| formula | space group | case | method | remark | result |
|---|---|---|---|---|---|
| 4H-carborundum | P6<sub>3</sub>mc, hexagonal | titanium in an interstitial position (Ti<sub>i</sub>), 4H polytype, charge +1, spin 3/2, about C3v symmetry, nucleus: Si with 4 C at 1.88 to 1.89 Å, 3.68 Å from the atom with the most spin, mean of 3 alike | r2SCAN on HSE06 geometries | - | local spin population from Voronoi analysis 0.015 electrons |
| elemental silicon | - | vacancy–vacancy complex (Va<sub>Si</sub>–Va<sub>Si</sub>), charge +1, spin 1/2, about C2h symmetry, nucleus: Si with 4 Si at 2.34 to 2.38 Å, 3.86 Å from the atom with the most spin, mean of 4 alike | PBEsol on HSE06 geometries | the ground state is unsure; not the lowest state that a search found | local spin population from Voronoi analysis 0.018 electrons |
| β-trisilicon tetranitride | - | tantalum in an interstitial position (Ta<sub>i</sub>), charge 0, spin 1/2, about S6 symmetry, nucleus: Si with 4 N at 1.74 to 1.76 Å, 2.76 Å from the atom with the most spin, mean of 6 alike | r2SCAN on HSE06 geometries | - | local spin population from Voronoi analysis 0.000 electrons |
| hafnium zirconate | Pc, monoclinic | hafnium-site iron (Fe<sub>Hf</sub>), polar orthorhombic phase, Hf and Zr in alternate (001) planes, charge 0, spin 3, about C1 symmetry, nucleus: Fe with 6 O at 2.03 to 2.09 Å, part of the defect and with the most spin | HSE06 hybrid DFT | a lower, rearranged state exists | local spin population from Voronoi analysis 4.300 electrons; s-projected spin magnetization within the atom's PAW sphere 0.011 electrons; atomic p spin population ρ<sub>p</sub> (PAW sphere) 0.015 electrons; d-projected spin magnetization within the atom's PAW sphere 4.226 electrons |
| hafnium(IV) silicate | I4<sub>1</sub>/amd, tetragonal | vacant silicon site (Va<sub>Si</sub>), charge 0, spin 1, about C1 symmetry, nucleus: Hf with 8 O at 2.01 to 2.39 Å, 3.32 Å from the atom with the most spin | DD-PBE0 on HSE06 geometries | a lower, rearranged state exists; the state is in doubt | local spin population from Voronoi analysis 0.009 electrons |
| zinc-blende SiGe | F-43m | B on Ge's site next to a vacancy of Si, an ordered alloy, charge 0, spin 1/2, about Cs symmetry, nucleus: Si with 4 Ge at 2.40 to 2.41 Å, 6.06 Å from the atom with the most spin | r2SCAN on HSE06 geometries | - | local spin population from Voronoi analysis 0.015 electrons |
| wurtzite GaN | P63mc | Ga on N's site, charge +2, spin 1, about C3v symmetry, nucleus: N with 4 Ga at 1.92 to 1.95 Å, 6.41 Å from the atom with the most spin, mean of 6 alike | r2SCAN on HSE06 geometries | - | local spin population from Voronoi analysis 0.010 electrons |
| α-quartz SiO2 | P3221 | vacancy of Si, charge -3, spin 1/2, about C1 symmetry, nucleus: Si with 4 O at 1.57 to 1.66 Å, 3.75 Å from the atom with the most spin | HSE06 hybrid DFT | HSE06, which gave the structure, may spread the hole too far | local spin population from Voronoi analysis 0.012 electrons; s-projected spin magnetization within the atom's PAW sphere 0.003 electrons; atomic p spin population ρ<sub>p</sub> (PAW sphere) 0.007 electrons; d-projected spin magnetization within the atom's PAW sphere 0.006 electrons |
| o-hafnium(IV) oxide | Pca2<sub>1</sub>, orthorhombic | hydrogen–hydrogen complex (H<sub>i</sub>–H<sub>i</sub>), charge +1, spin 1/2, about C1 symmetry, nucleus: Hf with 7 O at 2.13 to 2.21 Å and 1 H at 2.45 Å, 2.59 Å from the atom with the most spin | HSE06 hybrid DFT | this charge is never the stable one; the electron may be partly the host's own | local spin population from Voronoi analysis 0.202 electrons; s-projected spin magnetization within the atom's PAW sphere 0.002 electrons; atomic p spin population ρ<sub>p</sub> (PAW sphere) 0.005 electrons; d-projected spin magnetization within the atom's PAW sphere 0.187 electrons |
| bixbyite diindium trioxide | Ia-3, cubic | nitrogen–silicon complex (N<sub>O</sub>–Si<sub>In</sub>), charge +3, spin 1/2, on the In site with 6 O at a mean 2.19 Å, about C1 symmetry, nucleus: In with 5 O at 2.09 to 2.31 Å, 3.56 Å from the atom with the most spin | r2SCAN on HSE06 geometries | - | local spin population from Voronoi analysis -0.001 electrons |